crystal & symmetry & system & theory & remark & ΔH_f [eV per atom] \\
\hline
triclinic NiCoSc10 & P-1 & - & PBEsol & - & -0.1 \\
MnPd2O6 & P-31m & - & r2SCAN+rVV10 & - & -1.0 \\
tetragonal Cu8Ni4Sr & I4/mmm & - & PBEsol & - & 0.0 \\
orthorhombic cesium tetrabromogallate (CsGaBr4) & Pnma & - & PBEsol & - & -1.4 \\
orthorhombic Zn7BeTe8 & Amm2 & - & PBEsol & - & -0.4 \\
tetragonal AlCuNi & I4mm & - & PBEsol & - & -0.4 \\
monoclinic WNb3Se8 & Cm & ultrathin sheet, thickness 1 layer & PET-MAD-S 1.6 (machine-learned potential) & doubtful: it includes the strain energy of another functional's geometry & -0.9 \\
rhombohedral Co4IrRu2 & R3m & - & MACE-MPA-0 (machine-learned potential) & - & 0.1 \\
orthorhombic VNbO5 & Pnma & - & r2SCAN & - & -2.7 \\
Hf3Mn3GaSb2 & P-62m & - & rev-vdW-DF2 & doubtful: it includes the strain energy of another functional's geometry & 0.0 \\
Ti5WRu4 & P4/mmm & - & mBEEF & doubtful: it includes the strain energy of another functional's geometry & -0.7 \\
orthorhombic PdRb2F3Cl & Amm2 & - & HSE06 & - & -2.1 \\
Nb2Ni & I4/mcm & - & PBEsol & - & -0.2 \\
tetragonal TcTl2FCl5 & I4mm & - & r2SCAN & - & -1.2 \\
orthorhombic ZrAuInTe3 & Cmcm & - & PET-OMat-S (machine-learned potential) & - & -0.5 \\
tetragonal SrTe3 & P-42_1m & - & r2SCAN & - & -0.9 \\
orthorhombic TeSO4 & Ima2 & - & r2SCAN+D3(BJ) & doubtful: it includes the strain energy of another functional's geometry & -1.1 \\
monoclinic InYI6 & C2 & - & PET-OMAD-S+D3(BJ) (machine-learned potential) & - & -1.3 \\
orthorhombic MgCa2S3 & Immm & - & PBEsol & - & -2.0 \\
monoclinic Pt3NiCo2Si6 & Pm & - & PBEsol & - & -0.6 \\
RbTlI2 & R3m & - & r2SCAN+SOC & doubtful: it includes the strain energy of another functional's geometry & -1.3 \\
tetragonal Hg2CdSnSe4 & I-42m & - & r2SCAN & - & -0.3 \\
monoclinic SrGe2I6 & C2/m & ultrathin sheet, thickness 1 layer & LDA & doubtful: it includes the strain energy of another functional's geometry & -1.1 \\
orthorhombic SnSi4C & Imm2 & - & PBEsol & - & 0.3 \\